DFT results

At the AM05 level, KHgN3O6 (R3) (remark: doubtful) shows a hole mass (harmonic mean over directions) of 1.311 m_e.
According to mBEEF, MoNbC2 (P-6m2) (under 5 GPa pressure) has a density of states within about 0.2 eV of the Fermi level of 0.392 states/eV per atom and a mean Fermi velocity of 4.526 10⁵ m/s.
At the DFT (r2SCAN) level, In2GaAlP4 (R3m) (under biaxial strain of -0.8% in the (0001) plane) shows a strain normal to the (0001) plane of 0.430 %.
According to rSCAN, SnPbGe2 (Pmc21) (remark: doubtful: it includes the strain energy of another functional's geometry) has a formation energy of 0.15 eV per atom.
At the DFT (PBEsol) level, SnSiAs2 (I-42d) shows a volume of 23.2 Å³ per atom.
According to r²SCAN-L, PbHgSe2 (C2/m) has a density of states within about 0.2 eV of the Fermi level of 0.132 states/eV per atom.
According to DFT (PBEsol), TaW3Cu2 (Cmmm) (+1.5% [010] uniaxial strain) has a density of states within about 0.2 eV of the Fermi level of 0.672 states/eV per atom, an energy relative to the unstrained cell of 2.603 meV/atom and a uniaxial stress, positive in tension of 3.904 GPa.
At the DFT (PBEsol) level, CsRb3Mg2Sn2 (Pm) shows a formation energy of -0.16 eV per atom.